First-principles data

[DFT-r2SCAN] tetragonal Ca2Ni4P3Si (space group P4mm): resistivity times mean free path along worst axis = 13.7 ×10⁻¹⁶ Ω m²
[DFT-r2SCAN] SrCo2In5 (space group Immm): resistivity times mean free path along worst axis = 69.5 ×10⁻¹⁶ Ω m²
[DFT-r2SCAN] tetragonal Hf2Rh (space group I4/mmm): resistivity times mean free path along worst axis = 15.6 ×10⁻¹⁶ Ω m²
[DFT-r2SCAN] monoclinic Al3CaPt2 (space group C2/m): resistivity times mean free path along worst axis = 31.0 ×10⁻¹⁶ Ω m²
[DFT-r2SCAN] tetragonal Cu2LaPSi (space group I4mm): resistivity times mean free path along worst axis = 36.0 ×10⁻¹⁶ Ω m²
[DFT-r2SCAN] tetragonal FeV4W3 (space group P4/mmm): resistivity times mean free path along worst axis = 22.7 ×10⁻¹⁶ Ω m²
[DFT-r2SCAN] monoclinic GeSb7Zr4 (space group Pm): resistivity times mean free path along worst axis = 165 ×10⁻¹⁶ Ω m²
[DFT-r2SCAN] hexagonal AsC2SZr4 (space group P-6m2): resistivity times mean free path along worst axis = 49.3 ×10⁻¹⁶ Ω m²
[DFT-r2SCAN] CaMg3Ga2 (space group C2/m): resistivity times mean free path along worst axis = 27.6 ×10⁻¹⁶ Ω m²
[DFT-r2SCAN] orthorhombic Hf5Ru6Sb (space group Immm): resistivity times mean free path along worst axis = 34.8 ×10⁻¹⁶ Ω m²
[DFT-r2SCAN] Y2TiPt3Ge4 (space group P-4m2): resistivity times mean free path along worst axis = 113 ×10⁻¹⁶ Ω m²
[DFT-r2SCAN] orthorhombic NbRh5Zr6 (space group Immm): resistivity times mean free path along worst axis = 17.9 ×10⁻¹⁶ Ω m²
[DFT-r2SCAN] orthorhombic Ag3BaMg2 (space group Cmcm): resistivity times mean free path along worst axis = 28.0 ×10⁻¹⁶ Ω m²
[DFT-r2SCAN] monoclinic Ga3N3Nb2Sc4 (space group C2/c): resistivity times mean free path along worst axis = 158 ×10⁻¹⁶ Ω m²
[DFT-r2SCAN] VMn2Rh3 (space group Pmmm): resistivity times mean free path along worst axis = 24.4 ×10⁻¹⁶ Ω m², spin polarisation of current = -3 %
[DFT-r2SCAN] orthorhombic Nb5RhTa6 (space group Immm): resistivity times mean free path along worst axis = 9.21 ×10⁻¹⁶ Ω m²
[DFT-r2SCAN] orthorhombic Co3Ga4Mg2 (space group Fmmm): resistivity times mean free path along worst axis = 27.6 ×10⁻¹⁶ Ω m²
[DFT-r2SCAN] tetragonal Sb18Zr11 (space group I-42d): resistivity times mean free path along worst axis = 268 ×10⁻¹⁶ Ω m²
[DFT-r2SCAN] tetragonal CaPd2Zn2 (space group I4/mmm): resistivity times mean free path along worst axis = 19.7 ×10⁻¹⁶ Ω m²
[DFT-r2SCAN] Y3Au7Si4 (space group C2/m): resistivity times mean free path along worst axis = 29.4 ×10⁻¹⁶ Ω m²
[DFT-r2SCAN] tetragonal NbTi5Zn4 (space group P4/mmm): resistivity times mean free path along worst axis = 76.3 ×10⁻¹⁶ Ω m²
[DFT-r2SCAN] orthorhombic Cu2PtSr (space group Pmmn): resistivity times mean free path along worst axis = 41.6 ×10⁻¹⁶ Ω m²
[DFT-r2SCAN] orthorhombic AgPd4W (space group Pmmm): resistivity times mean free path along worst axis = 19.4 ×10⁻¹⁶ Ω m²
[r2SCAN+rVV10] La3MgN (space group Cmmm): resistivity times mean free path along worst axis = 28.1 ×10⁻¹⁶ Ω m²